DFT results

Formula; Symmetry; Case; Method; Remark; Result
Sn2SSe; Pmm2; +2% biaxial strain in the (001) plane, other dimensions held; PBE+rVV10L; -; "ΔE vs. the undeformed cell 7.353 meV per atom; average in-plane stress (tensile positive) 2.200 GPa"
CaSn2ZnO4; I4mm; +2% biaxial strain in the (001) plane, other dimensions held; PBE+D3(BJ); doubtful; ΔE vs. the undeformed cell 5.446 meV per atom
Pt2GeSi; Pmc21; +2% biaxial strain in the (001) plane, other dimensions held; SevenNet-0 (machine-learned potential); -; "ΔE vs. the undeformed cell 12.08 meV per atom; average in-plane stress (tensile positive) 5.618 GPa"
La2In; P63/mmc; +2% biaxial strain in the (0001) plane; MACE-MPA-0 (machine-learned potential); -; "ΔE vs. the undeformed cell 6.565 meV per atom; average in-plane stress (tensile positive) 1.565 GPa"
AlSb; F-43m; +2% biaxial strain in the (001) plane; PET-MAD-S 1.6 (machine-learned potential); -; "ΔE vs. the undeformed cell 5.284 meV per atom; average in-plane stress (tensile positive) 1.422 GPa"
Mn3Fe4Co; C2/m; +2% uniaxial strain along [100], other dimensions held; MEAM (force field); -; "ΔE vs. the undeformed cell 4.232 meV per atom; uniaxial stress σ (positive in tension) 5.603 GPa"
CdSiCS; P3m1; -1% uniaxial strain along [0001]; SevenNet-0 (machine-learned potential); -; "ΔE vs. the undeformed cell 1.247 meV per atom; uniaxial stress σ (positive in tension) -2.510 GPa"
chromium nitride (CrN); I4/mmm; -0.8% uniaxial strain along [110]; revPBE; doubtful: it includes the strain energy of another functional's geometry; ΔE vs. the undeformed cell 2.744 meV per atom
PtCu3Sn4; P2/m; -2% biaxial strain in the (010) plane; PET-OMat-S (machine-learned potential); -; "ΔE vs. the undeformed cell 5.911 meV per atom; average in-plane stress (tensile positive) -2.489 GPa"
Zn2HfSnO6; R3; -0.5% uniaxial strain along [11-20]; SevenNet-l3i5+D3(BJ) (machine-learned potential); -; "ΔE vs. the undeformed cell 0.183 meV per atom; uniaxial stress σ (positive in tension) -1.000 GPa"
MoPt2-type VPt2; -; +1.2% biaxial strain in the (100) plane; MEAM (force field); -; "ΔE vs. the undeformed cell 5.647 meV per atom; average in-plane stress (tensile positive) 4.748 GPa"
Al2SeS; P-6m2; -0.8% biaxial strain in the (0001) plane; r²SCAN+D4; -; "ΔE vs. the undeformed cell 1.216 meV per atom; average in-plane stress (tensile positive) -1.113 GPa"